1T-TiSe2; revTPSS; lattice constant a 3.506 Å; lattice constant c 6.175 Å [experimental value: a = 3.548, c = 5.988 Å (trigonal C6, 298 K)]